Calculated properties

Crystal & Space group & Case & Functional & Remark & Result \\
\hline
a Si dangling bond (backed by three Si) with added SH near the interface of Si2N2O on Si(001) & - & 1.0 Å into the Si from interface 2 & HISS & one site in one model; shallow levels aren't counted; a lower structure may be missing; its depth differs with its charge & stable defect charge state q from VBM to CBM of Si 0.00 e \\
niobium(IV) carbide & Fm-3m & F$_\text{i}$, F on the C site with the host atom pushed off it, p(F$_{2}$) = 1 bar, assuming no compound formation & r2SCAN & not checked against measurements; the defect's cell may have distorted, which slightly raises its energy & log₁₀ c$_{eq}$ (dissolved F atoms per host atom, T = 100 °C) -20.2; log₁₀ c$_{eq}$ (dissolved F atoms per host atom, T = 400 °C) -12.4; log₁₀ c$_{eq}$ (dissolved F atoms per host atom, T = 800 °C) -8.7 \\
gallium(III) phosphide & - & nearest-neighbor O$_\text{P}$–N$_\text{P}$ pair, charge 0, Cs symmetry, atom: the defect's O, with 3 Ga as neighbours & r2SCAN & - & on-site force constant along the stiffest axis (all other atoms fixed) 10.4 eV/Å²; intermediate principal value of the onsite force-constant tensor Φ$_{ii}$ (all other atoms clamped) 9.49 eV/Å²; lowest eigenvalue of the single-atom Hessian (all other atoms frozen) 3.32 eV/Å² \\
initially bare Al(111), then modified (added Cl: 7.3 per nm²) & - & recoil ejection of AlCl2 from the surface, kick along the outward normal to the group AlCl2 as a whole, which has 2 Al-Cl bonds to the surface and whose Al lies 2.07 Å below the highest atom, 0.83 nm² cell at 0 K & r2SCAN & - & mean Al–Cl anchoring bond length, pre-kick 2.19 angstrom; mean Al–Cl bond distance within the group prior to the kick 2.11 angstrom; group Bader charge q$_{Bader}$ before recoil 0.76 e; Bader effective charge of the struck aluminum atom before momentum transfer 2.38 e; mean Bader charge on the bonded Cl neighbors before the kick -0.84 e \\
one Ar atom on free-standing single-layer 1H-MoS$_{2}$ with an opposite-face S divacancy of minimal separation & - & - & transition-state theory on r2SCAN+rVV10 & not checked against measurements; bonds of the sheet break open; new bonds form within the sheet; rough, by a factor of ten or more; no tunnelling & per-pore rate of crossing the membrane barrier as log₁₀(r/s⁻¹), from the free gas at 25 °C and 1 bar -100.0; log10(prefactor/s⁻¹) for single-pore barrier crossing from the gas (p = 1 bar, T = 25 °C) 5.5; per-pore rate of crossing the membrane barrier as log₁₀(r/s⁻¹), from the free gas at 400 °C and 1 bar -41.0; log10(prefactor/s⁻¹) for single-pore barrier crossing from the gas (p = 1 bar, T = 400 °C) 5.7 \\
atomic F on the Al-terminated NiAl(100) surface & - & 1.5 F atoms/nm², most stable site & rev-vdW-DF2 & - & maximum relaxation distance of any host atom 0.18 angstrom; deformation energy E$_{def}$ of the host lattice 0.10 eV \\
amorphous indium gallium zinc oxide with an atomic ratio of In:Ga:Zn = 2:3:1 & - & O atom (bonded to 2 In and 2 Ga at 1.87 to 2.41 Å), defect-free quenched configuration #5 & LAK on r2SCAN geometries & such values missed their lab check; a learned potential made the glass; the sign means little, as η is near 1 & C_Q (e²qQ/h) of ¹⁷O 2.55 MHz \\
Ta$_{4}$N$_{5}$ & I4/m & Sc$_\text{i}$ & r2SCAN & - & QTAIM atomic charge q(Sc) 1.71 e; Sc magnetic moment 0 Bohr magnetons; relaxation volume 7.4 Å³; nearest Sc–N separation 2.18 angstrom \\
gallium(III) nitride & - & Na$_\text{Ga}$, charge 0, Cs but nearly C3v symmetry, local vibrational mode: the 2nd highest of 4, mainly a stretch of N-Na, in a phonon gap & PBEsol at r2SCAN's lattice & its lab check passed, but had no case like this & harmonic vibrational frequency 455 cm⁻¹ \\
Si-rich hydrogenated amorphous silicon nitride (a-SiN:H, 13 at.% H, Si$_{52}$N$_{56}$H$_{16}$ supercell) & - & reaction Si-H + H2 → Si-H + H2 of one molecule with one Si-H bond, lowest identified by screening such bonds & rev-vdW-DF2 on r2SCAN+rVV10 geometries & the same calculation in r2SCAN+rVV10 missed its lab check on reaction energies; the glass is a bond-switching model; an exchange, so it measures only a rearrangement of the glass & reaction energy (relative to the gas-phase molecule and pristine glass, by-product in the gas phase, negative if exothermic) 0.00 eV \\
theta-Al2O3 & C2/m & F on O's site next to Hf on Al's site, in its lowest form at each charge & DD-r2SCAN & not checked against measurements & algebraically smallest eigenvalue of P$_{ij}$, the elastic dipole tensor, in the 0 charge state (positive if the crystal expands) 11.6 eV; middle principal value of the elastic dipole tensor P$_{ij}$ at q = 0 (positive = expands the crystal) 15.7 eV; highest principal component of the elastic dipole tensor, P$_{max}$ (charge state 0, positive for expansion of the host) 25.6 eV \\
elemental silicon & - & nearest-neighbor Ga$_\text{Si}$–Ga$_\text{Si}$ pair, net spin moment: 0 μB for charge 0, 1 μB for charge -1 & HSE06 & such values missed their lab check & structural relaxation energy of the q = 0 state from the atomic positions of the q = -1 state 0.24 eV; Huang–Rhys factor on the q = 0 potential energy surface, starting from the q = -1 structure 15; energy of the effective phonon mode at charge 0, 1D configuration coordinate for the 0/-1 transition 16 meV; structural relaxation energy of the q = -1 state from the atomic positions of the q = 0 state 0.34 eV; Huang–Rhys factor on the q = -1 potential energy surface, starting from the q = 0 structure 15; energy of the effective phonon mode at charge -1, 1D configuration coordinate for the 0/-1 transition 23 meV \\
rhombohedral lanthanum aluminum oxide & - & nearest-neighbor Si$_\text{Al}$–N$_\text{O}$ pair, charge +4, C1 symmetry, local vibrational mode: the 2nd highest of 5 found about its light atoms & HSE06 at r2SCAN's lattice & its lab check passed, but had no case like this & harmonic vibrational frequency 1035 cm⁻¹ \\
Al$_{3}$O$_{3}$N with an amorphous structure & - & reaction Al-O + NH3 → Al-NH2 + H-O of one molecule with one Al-O bond, at one Al–O bond (1.98 Å) chosen for its low-lying transition state, where the attacked Al has 4 O and 1 N neighbors and the leaving O has 3 Al, at 89° and 138° to the bond & r2SCAN+rVV10 & not checked against measurements; a learned potential made the glass; other bonds change too; the search is unsure in glasses with a metal & reactant complex energy with respect to the isolated molecule and the empty glass 0.40 eV \\
S adatom on Os(0001) & - & - & transition-state theory on PBEsol with r2SCAN+rVV10's prefactor & the same calculation in r2SCAN+rVV10 missed its lab check on barriers & jump rate per path along the easiest diffusion direction at 25 °C 300 s⁻¹; jump rate per path along the easiest diffusion direction at 100 °C 37000 s⁻¹; jump rate per path along the easiest diffusion direction at 250 °C 8.6e+06 s⁻¹; jump rate per path along the easiest diffusion direction at 400 °C 1.8e+08 s⁻¹ \\
carborundum & F-43m & Fe substituting for Si at the C core of a 90° Shockley partial, Burgers vector 1/6⟨112⟩, line along ⟨110⟩, glide plane (111), core structure: glide set, with the double-period reconstruction, one defect per 12.3 Å of line & r2SCAN & this method missed its lab check in Si & binding energy to the dislocation (positive = attractive) at a Fermi level 0.52 eV above the VBM 1.18 eV; binding energy to the dislocation (positive = attractive) at a Fermi level 1.72 eV above the VBM 0.85 eV \\
ZrSiO$_{4}$ with an amorphous structure & - & reaction Zr-O + NH3 → Zr-NH2 + H-O of one molecule with one Zr-O bond, for a single typical 2.24 Å bond, target Zr 6-fold coordinated by O, leaving O attached to 1 Si and 2 Zr at 106° and 129° to the bond & rev-vdW-DF2 on r2SCAN+rVV10 geometries & the same calculation in r2SCAN+rVV10 missed its lab check on reaction energies; a learned potential made the glass; other bonds change too; the search is unsure in glasses with a metal; the attacked bond doesn't fully break & overall reaction energy from the free gas molecule and guest-free glass to the product (negative if downhill) 1.22 eV \\
GaAlAs$_{2}$:C (P-4m2, [C] = 3.4×10²⁰ cm⁻³, 1.56% of As sites) & - & ordered alloy, neutral dopants in a periodic supercell, undoped r2SCAN lattice parameters, without SOC & LAK on r2SCAN geometries & not checked against measurements & depth of E$_{F}$ below the valence-band edge for rigid undoped-host bands with the same hole count 0.120 eV; density of states at E$_{F}$ with the host bands unperturbed and E$_{F}$ shifted to give the same hole concentration 4.6e+21 per eV per cm³ \\
dissociation of adsorbed CF$_{2}$C(O)O into adsorbed CFC(O)O and F on Ir(100) & - & - & harmonic transition-state theory on optB88-vdW//rev-vdW-DF2 & the same calculation in rev-vdW-DF2 missed its lab check on barriers & log10(k$_{1}$/s⁻¹), forward step, T = 200 °C 7.9; log10(k$_{1}$/s⁻¹), forward step, T = 300 °C 9.0; log10(k$_{1}$/s⁻¹), forward step, T = 400 °C 9.7; log10 k$_{b}$ (s⁻¹ per site, unit coverages) at 300 °C 2.7 \\
amorphous Ru$_{70}$Ta$_{30}$ with one Ru atom replaced by Au & - & site average & RPBE on r2SCAN geometries & not checked against measurements; a learned potential made the glass; only 2 sites gave a value; sites were chosen for an easy hop of the host's atom & attractive interaction energy with a neighbouring Ru vacancy (negative if repulsive) 0.27 eV; activation barrier for a jump into an adjacent vacant Ru site 0.15 eV \\
amorphous ternary oxide containing indium and zinc in a mole ratio of 1 to 3 & - & Zn atom (bonded to 4 O; 3.95 Å from the defect) at an O vacancy (charge +2; the missing O was bonded to 1 In and 3 Zn; nearest metals Zn at 2.2 Å, Zn at 2.2 Å, In at 2.6 Å, Zn at 2.6 Å and Zn at 3.5 Å) & LAK on r2SCAN geometries & such values missed their lab check; a learned potential made the glass; the sign means little, as η is near 1 & ⁶⁷Zn quadrupole coupling C_Q (eQV_zz/h) 29.0 MHz \\
a single W adatom on two layers of pseudomorphic W on Ta(110) & - & - & transition-state theory on RPBE with r2SCAN+rVV10's prefactor & not checked against measurements; the added element's arrangement is assumed & jump rate per path along the easiest diffusion direction at 25 °C 4e-05 s⁻¹; jump rate per path along the easiest diffusion direction at 100 °C 0.087 s⁻¹; jump rate per path along the easiest diffusion direction at 250 °C 540 s⁻¹; jump rate per path along the easiest diffusion direction at 400 °C 69000 s⁻¹ \\
single He atom inserted into amorphous Ru$_{50}$Ta$_{50}$ & - & single cell, highest saddle of the easiest percolating path, local environment Ta(1.97), Ta(2.08), Ta(2.09), Ta(2.52) Å, no ZPE & RPBE on rescaled r2SCAN geometries & not checked against measurements; for H in metallic glasses such barriers are mostly above the measured ones; a learned potential made the glass & solution energy plus diffusion barrier per atom, from He gas 4.21 eV \\
amorphous indium gallium zinc oxide with an atomic ratio of In:Ga:Zn = 2:1:2 & - & O atom (neighbours Ga at 1.91 Å (which has 3 O), Ga at 1.98 Å (5 O), Zn at 2.03 Å (4 O), In at 2.29 Å (6 O); 2.97 Å from the defect) at an O vacancy (charge 0; the missing O was bonded to 1 In, 1 Ga and 1 Zn; nearest metals Ga at 1.6 Å, In at 1.6 Å, Zn at 2.0 Å, In at 3.3 Å and Zn at 3.4 Å), 1 eV line broadening, absolute energy scale set by the measured peak of ZnO & r2SCAN with a full core hole & such values missed their lab check; a learned potential made the glass & onset energy of the oxygen K-edge NEXAFS spectrum at the 0.25 Mb level 532.10 eV; center of mass of the O K-edge XAS spectrum between 528 and 548 eV 538.95 eV; energy of the 1st of 2 peaks in the oxygen K-edge X-ray absorption spectrum 533.8 eV; position of the 2nd of 2 oxygen K-edge absorption peaks 540.5 eV \\